Task: estimate the DD-r2SCAN result for a substitutional bismuth impurity at the zinc site in zinc oxide (ZnO) (net spin 0 μB at charge +3 and 1 μB at charge +2) (remark: one vibration describes it poorly; such barriers missed their lab check, and real ones can be far lower).
Answer: height of the crossing point above the initial-state minimum in the configuration coordinate diagram, electron capture at q = +3 1.63 eV, ΔE_b for e⁻ capture (Marcus), initial charge state +3 0.62 eV, classical hole capture barrier at charge +2 from the configuration coordinate diagram 0.20 eV and Marcus hole-capture barrier, q = +2 0.09 eV

Q: What does RPBE ΔSCF on r2SCAN+rVV10 geometries give for a Cl atom (bonded to Si, and to Ir of the surface) of intact adsorbed SiCl2 on clean Ir(111) (coverage 0.98 per nm²) (remark: its lab check passed, but had no case like this; at best metastable, as a reacted form is lower)?
A: The E_B(Cl 2p3/2) (E_F = 0, calibrated to one experimental line) is 198.79 eV.

Q: What does GGA-PBEsol give for cubic ruthenium (Ru) in Fm3̄m (in uniaxial strain normal to (110), lateral lattice held) (remark: past the first instability in r2SCAN)?
A: The true tensile stress at 6% strain is 30.0 GPa, the true tensile stress at 9% strain is 39.7 GPa, the true tensile stress at 12% strain is 46.6 GPa, the true tensile stress at 15% strain is 51.3 GPa, the true tensile stress at 18% strain is 54.1 GPa and the true tensile stress at 21% strain is 55.3 GPa.

Task: estimate the HISS result for interstitial H near the interface of Al2O3 on Al0.25Ga0.75N(0001) (2.4 Å into the Al0.25Ga0.75N from interface 2, the N face, (000-1), of Al0.25Ga0.75N against Al2O3, bonded to 1 N at charge +1, bonded to 2 Al + 1 Ga at charge -1, Fermi level at the VBM of Al0.25Ga0.75N, against H2 molecules) (remark: one site in one model; not checked against measurements).
Answer: defect formation energy E_f for q = +1 -2.21 eV, defect formation energy E_f for q = 0 3.06 eV and defect formation energy E_f for q = -1 5.34 eV

Q: What does r2SCAN+rVV10 give for the reaction Ge-Se + CH3OH → Ge-OCH3 + H-Se of one molecule with one Ge-Se bond in a-GeSe (at one 2.4 Å bond picked as typical, with the attacked Ge bonded to 2 Se and 2 Ge, and the leaving Se to 2 Ge at an angle of 96° to the bond, with the molecule beside it, before it reacts) (remark: a learned potential made the glass)?
A: The atoms-in-molecules (AIM) charge on the Ge undergoing attack is 0.44 e, the QTAIM charge of the leaving Se atom is -0.51 e, the Bader charge on the O atom of the molecule is -1.21 e and the Bader effective charge of the H atom that undergoes transfer is 0.60 e.

Q: What does rev-vdW-DF2//r2SCAN+rVV10 give for the reaction H2O(g) + C2H5* → OH* + C2H6(g) (exchange with a surface group; the molecule's H atom bonds to the surface group's C atom, and the rest of the molecule stays on the surface) at a surface Al atom on otherwise clean AlN(112̄0) (a neighbouring N bears H, 1.07 nm² cell) (remark: not checked against measurements)?
A: The reaction energy from separated reactants to separated products is -1.57 eV.

Task: estimate the r²SCAN result for Mg on In's site next to Ti on In's site in bixbyite In2O3 in Ia-3 (charge 0, on the In site with 6 O at 2.18 Å and the In site with 6 O at 2.13 to 2.23 Å).
Answer: Q_O (Bader, single atom at r = 3.0 Å from the defect centre) -1.28 e, mean Bader charge on 2 O atoms at 3.5 Å from the defect centre -1.33 e, Q_O (Bader, single atom at r = 3.6 Å from the defect centre) -1.27 e, Q_In (Bader, single atom at r = 4.3 Å from the defect centre) 1.92 e, Q_In (Bader, single atom at r = 4.4 Å from the defect centre) 1.92 e and Q_In (Bader, single atom at r = 4.9 Å from the defect centre) 1.92 e

Task: estimate the r2SCAN+rVV10 result for a shorted capacitor of polar (Pca21) Hf0.5Zr0.5O2 (001) between Mo(110) electrodes (8 cation planes thick, ordered alloy, bcc Mo strained to fit the film, abrupt single-domain model, polarization counted from cubic fluorite, with Ti in place of the metal of the electrode's first plane at its top interface, polarized away from the top interface, planes counted from the interface that the polarization points away from) (remark: not checked against measurements).
Answer: cation ⟨q_Bader⟩ in cation layer 7 2.66 e and cation ⟨q_Bader⟩ in cation layer 8 2.25 e

Task: estimate the rev-vdW-DF2 result for the band of the Si-O stretch of OH bonded to Si (3 modes per cell) at the reacting site after the step O-HfCl3* + MeNH2 → O-HfCl2(NHMe)* + HCl (earlier: HfCl4 binds at O-H and loses Cl as HCl) on OH-terminated α-cristobalite SiO₂(101) with 4.9 single Si-OH groups per nm² (1.6 nm² cell) (remark: not checked against measurements; the product may have lower forms).
Answer: IR intensity per cell with the field normal to the surface 73 km/mol

Q: What does transition-state theory on HSE06-D3(BJ)//r2SCAN+rVV10 with a ωB97M-V cluster correction give for the reaction SiH3CH3(g) → SiH2CH3* + H* (dissociative adsorption; SiH2CH3 goes to the C atom and H to the Si atom) at two bonded surface atoms (bare Si and bare C) on 4H-SiC(112̄0) with all other surface sites terminated by H (1.07 nm² cell) (remark: r2SCAN+rVV10 missed its lab check on barriers)?
A: The lg(r/s⁻¹) per vacant site for reaction from the gas phase at 1100 °C and 1 Torr is 2.7, the lg(r/s⁻¹) per vacant site for reaction from the gas phase at 1350 °C and 1 Torr is 2.6, the lg(r/s⁻¹) per vacant site for reaction from the gas phase at 1600 °C and 1 Torr is 2.6, the common logarithm of the rate coefficient in s⁻¹ for reaction from the adsorbed state at T = 1100 °C is 10.6, the common logarithm of the rate coefficient in s⁻¹ for reaction from the adsorbed state at T = 1350 °C is 10.7 and the common logarithm of the rate coefficient in s⁻¹ for reaction from the adsorbed state at T = 1600 °C is 10.8.

Task: estimate the HSE06+D3(BJ) result for a molybdenum vacancy close to the a-SiO₂/ML-MoS₂ interface (3.1 Å into the monolayer MoS2 from interface 1, at a site bonded to 6 S) (remark: one site in one model; the carrier is trapped on other atoms nearby; a broken-symmetry spin state).
Answer: total spin moment in charge state -2 0.00 Bohr magnetons, R_min(S-S) across the vacancy (charge -2) 2.02 Å and peak single-atom spin from Hirshfeld population analysis, on Mo, in the -2 charge state -0.26 Bohr magnetons

Q: What does r2SCAN+rVV10 give for a shorted capacitor of wurtzite ZnO (0001) between N-ended WN(0001) electrodes (8 cation planes thick, NiAs-type WN strained to fit the film, abrupt single-domain model, planes counted from the interface that the polarization points away from) (remark: not checked against measurements; an electrode reconstructed)?
A: The out-of-plane polar shift between the cation and anion sublattices at cation layer 7 is 0.63 Å and the out-of-plane polar shift between the cation and anion sublattices at cation layer 8 is 0.67 Å.

Q: What does rev-vdW-DF2 give for H in place of one Al atom in the top plane of the Al-terminated Al3Ti(110) surface (H sits at the side of the vacancy, whose formation is included)?
A: The height of the hydrogen atom over the uppermost atoms of the pristine surface is 0.38 Å, the H off-centering distance is 1.83 Å, the nearest-neighbor H–Al distance is 1.71 Å, the nearest-neighbor H–Ti distance is 1.96 Å, the q_Bader(H) is -0.70 e and the largest host-lattice atomic displacement u_max is 0.17 Å.

Task: estimate the DD-PBE0 on HSE06 geometries result for Sc on Hf's site next to Sn on Hf's site in monoclinic HfO2 in P21/c (charge 0, spin 1/2, about C1 symmetry, nucleus: O with 3 Hf at 2.04 to 2.19 Å, 2.69 Å from the atom with the most spin) (remark: the sign means little, as η is near 1).
Answer: C_Q(¹⁷O) -1.53 MHz

Q: What does PBEsol ΔSCF on HSE06 geometries give for an O atom (bonded to 4 Ga at 1.97 to 2.19 Å; 0.1 Å from the defect's centre; 1.5 Å into the GaN from the interface at the Ga face (0001) of GaN) at an N vacancy (charge +1; 1.5 Å into the GaN from the interface at the Ga face (0001) of GaN) in a stack of Al₂O₃-covered GaN(0001) (remark: atoms' shifts narrowly missed their lab check; one small model of the interface; the glass has partly ordered; includes a wider rearrangement of the stack; atoms move off their sites; includes this model's interface dipole)?
A: The O 1s binding energy shift relative to the average inside the defect-free amorphous Al₂O₃ is 0.23 eV, the initial-state O 1s CLS vs. the mean line of the defect-free a-Al₂O₃ interior is 1.71 eV and the core-hole screening part of the oxygen 1s XPS peak shift from the mean position inside the defect-free amorphous Al₂O₃ layer is -1.48 eV.

Q: What does RPBE//rev-vdW-DF2 give for SiH₂Cl₂/C54-TiSi₂(111) (Si termination, F precoverage 15.4 nm⁻²) (1.36 nm² cell) (remark: the same calculation in rev-vdW-DF2 missed its lab check on clean surfaces; the surface itself rearranges; the layer rearranges into a lower form than its reference; may include a further rebuilding of the surface)?
A: The adsorption energy (negative values indicate binding) is 0.19 eV.

Q: What does r²SCAN give for heavily doped ZnTe (F-43m) with 1.56% substitution of Te by P ([P] = 2.8×10²⁰ cm⁻³) (periodic array of neutral dopants, at the undoped r2SCAN+rVV10 lattice, no spin-orbit coupling) (remark: the same calculation in HSE06 missed its lab check)?
A: The calculated dopant-induced band-gap change ΔE_g between host-derived band edges is -0.022 eV.

Q: What does ωB97X-D3(BJ) give for the reactant complex of the gas-phase protolysis MoOCl3 + H2O2 → MoO(OOH)Cl2 + HCl (doublet)?
A: The Mo-Cl internuclear distance for the bond broken in going from reactants to products is 2.31 Å, the Mo-Cl Mayer bond order (bond broken by the reaction) is 0.91, the H-O internuclear distance for the bond broken in going from reactants to products is 0.99 Å, the H-O Mayer bond order (bond broken by the reaction) is 0.92, the r_Mo–O (bond formed during the reaction) is 2.22 Å and the MBO of the Mo–O bond that forms in the reaction is 0.35.

Task: estimate the rev-vdW-DF2 result for the TS for H hopping inward at the stepped Rh(211) face (the most weakly bound atom of an adsorbed layer of 15.5 H atoms/nm² (11 per cell), with the others left on the surface, between its most stable site on the surface and that up to 2.15 Å deep).
Answer: frozen-host vibration frequency of the hydrogen atom for the softer of its two modes transverse to the path 1534 cm⁻¹ and higher of the two H vibrational frequencies perpendicular to the path (host atoms fixed) 1629 cm⁻¹

Q: What does HSE06 on r2SCAN geometries give for a Zn atom (bonded to 4 O at 1.89 to 2.11 Å) in a-InGaZnO (In:Ga:Zn = 2:1:2) (defect-free, quenched sample 5) (remark: such values missed their lab check; a learned potential made the glass)?
A: The ⁶⁷Zn quadrupole coupling constant (C_Q) is 25.8 MHz.

Q: What does HSE give for Be on Ga's site next to interstitial F in wurtzite GaN in P63mc (in its lowest form at each charge) (remark: the pair may not be bound; not checked against measurements)?
A: The formation energy change ΔE_form at the VBM for defect charge -2 and a -1.5% hydrostatic change in cell volume is 108 meV, the formation energy change ΔE_form at the VBM for defect charge -2 and a +1.5% hydrostatic change in cell volume is -112 meV, the formation enthalpy change of the defect in charge state -2 with -2% equibiaxial strain in the (001) plane, Fermi energy at the valence-band edge is -212 meV, the formation enthalpy change of the defect in charge state -2 with +2% equibiaxial strain in the (001) plane, Fermi energy at the valence-band edge is -157 meV, the ΔE_form (-1% strain, uniaxial stress ∥ [100], q = -2, E_F at VBM, most stable orientation) is -112 meV and the ΔE_form (+1% strain, uniaxial stress ∥ [100], q = -2, E_F at VBM, most stable orientation) is -63 meV.

Task: estimate the RPBE//rev-vdW-DF2 result for the reaction Co(tmeda)Cl2* → Co(CH3N(CH3)CH2CHN(CH3)CH3)Cl2* + H* on Si-terminated CoSi2(111) (tmeda: tetramethylethylenediamine) (remark: the barrier may be far too high, as the path may not begin at the reactant's lowest pose; only an estimate, as no saddle converged).
Answer: forward activation barrier from the adsorbed reactant 1.03 eV and E_TS relative to the gas-phase reactant 0.74 eV

Task: estimate the r²SCAN result for substitutional Mg on the W site in amorphous W₃₉Si₂₃N₃₈ (mean over sites) (remark: not checked against measurements; a learned potential made the glass).
Answer: substitutional formation energy referenced to bulk Mg and bulk W -0.49 eV

Task: estimate the r²SCAN result for rutile GeO₂ (P42/mnm) doped with W on 4.17% of the Ge sites (1.5×10²¹ cm⁻³) (periodic array of neutral dopants, at the undoped r2SCAN lattice, site symmetry mmm) (remark: not checked against measurements; another form is close in energy, and other methods may prefer it).
Answer: mean linear strain ε_lin if the fixed-cell constraint were released 0.399 %, relative change in lattice parameter c on relaxing the cell 0.623 %, linear strain transverse to c on releasing the cell constraint 0.287 %, (Δa/a)/N_dopant 2.68 Å³ and calculated strain-induced band-gap shift (dopant lattice strain only) -0.181 eV

Task: estimate the PBEsol on HSE06 geometries result for a pair made of a substitutional lanthanum impurity at the hafnium site and an oxygen vacancy in ordered Hf₀.₅Zr₀.₅O₂ in Pc (polar orthorhombic phase, Hf and Zr in alternate (001) planes, charge 0, spin 1/2, on the O site with 2 Hf and 1 Zr at a mean 2.11 Å, about C1 symmetry, nucleus: O with 1 Hf at 2.10 Å, 2 Zr at 2.13 to 2.26 Å and 1 La at 2.49 Å, 5.95 Å from the atom with the most spin).
Answer: ¹⁷O isotropic hyperfine coupling constant -8.19 MHz, ¹⁷O anisotropic HFCC A_aniso (A∥ = A_iso + 2A_aniso) -1.04 MHz and Voronoi atomic spin population ρ 0.009 electrons

Task: estimate the harmonic transition-state theory on rev-vdW-DF2 result for the reaction ZrHCpCl2* → ZrCpCl2* + H* on Al-terminated D023-ZrAl3(110) (remark: this method missed its lab check on barriers).
Answer: log10 of the forward rate constant in s⁻¹ at 200 °C 9.3, log10 of the forward rate constant in s⁻¹ at 300 °C 10.0, log10 of the forward rate constant in s⁻¹ at 400 °C 10.5 and log10 of the reverse reaction rate per site in s⁻¹ at unit coverages and 300 °C 10.8

Task: estimate the r2SCAN-D4/SMD//B3LYP-D4 result for the aqueous reaction of water with the AlN model cluster AlCl₂(H₂O)-NH₂ that breaks the Al–N bond (3 further explicit waters, in pure water, hydrolysis) (remark: this method missed its lab check; includes the metal's uptake of water; the metal may hold too few waters).
Answer: ΔG_RC relative to isolated reactants (T = 25 °C) -6.9 kJ mol⁻¹, ΔG‡ (Al–N cleavage, 25 °C, vs. separated reactants) 28.5 kJ mol⁻¹ and G(product complex) − G(separated reactants) at 25 °C -23.9 kJ mol⁻¹

Q: What does transition-state theory on r2SCAN+rVV10 give for an isolated Al atom adsorbed at the B-type ledge of Au(111) (triangular microfacet geometry) (remark: this method missed its lab check on barriers; the adatom is metastable, as it's lower once it enters or rearranges the surface)?
A: The per-path rate constant for adatom hopping on the terrace at 25 °C is 7.6e+10 s⁻¹ and the per-path rate constant for adatom hopping on the terrace at 100 °C is 1.7e+11 s⁻¹.

Task: estimate the PBEsol on HSE06 geometries result for an O vacancy with added H (charge +1; 0.5 Å into the amorphous HfO2 from the interface; nearest its centre are H at 0.0 Å, Hf at 1.9 Å and O at 2.7 Å) in a stack of amorphous HfO2 on amorphous Al2O3 (remark: atoms' shifts narrowly missed their lab check; one small model of the interface; includes a wider rearrangement of the stack; atoms move off their sites).
Answer: defect-induced initial-state Hf 4f core-level shift for one atom 1.9 Å from the defect center -0.05 eV, defect-induced O 1s core-level binding energy shift (initial-state approximation, single atom at 2.7 Å from the defect centre, 3rd highest in value of 3 groups there) -0.58 eV, initial-state ΔBE(O 1s) due to the defect (single atom, 2nd highest ΔBE of 3 site types 2.7 Å from defect center) 0.11 eV, defect-induced ΔE_B(O 1s) (initial state, one atom 2.7 Å from the defect center, highest of 3 distinct values there) 0.23 eV, change in O 1s binding energy on introducing the defect (initial-state model, single atom, lower in value of 2 kinds of site 2.8 Å from the defect centre) 0.29 eV and initial-state O 1s BE shift due to the defect for the atom with the higher of 2 distinct values 2.8 Å from its center 0.46 eV

Q: What does r²SCAN give for Cl bound to the B vacancy in hexagonal hafnium diboride (HfB₂) in P6/mmm (Cl next to 1 B, including the vacancy's formation, Cl taken from Cl2 gas, removed B referred to the pure element) (remark: not checked against measurements)?
A: The energy of solution ΔE_sol (ZPE not included) is 9.09 eV and the solution energy E_sol including zero-point energy is 9.14 eV.

Q: What does r2SCAN with HSE06 band edges give for a substitutional ruthenium impurity at the lanthanum site in rhombohedral lanthanum aluminate (remark: a further charge may be stable; a charge may not be stable)?
A: The lower end of the stable charge-state range is -3 e.

Task: estimate the HSE result for substitutional carbon on the silicon site in the vicinity of the polar-face 4H-SiC/SiO₂ interface (5.2 Å into the amorphous SiO2 from interface 2, the C face, (000-1), of 4H-SiC against SiO2, at a site bonded to 4 O) (remark: one site in one model).
Answer: total spin moment in charge state +1 1 Bohr magnetons, shortest bond distance from the C atom, to a neighbouring O, charge state +1 1.273 Å, IAO atomic charge of C for the defect in charge state +1 0.84 e and peak single-atom spin from Hirshfeld population analysis, on O, in the +1 charge state 0.87 Bohr magnetons